Compound, Symmetry, Case, Functional, Volume [Å³ per atom]
TaNiIn2, I4/mmm, -, SevenNet-l3i5 (machine-learned potential), 18.2
cadmium germanium nitride, P3m1, (0001)-plane biaxial strain: +2%, DFT (PBE), 14.4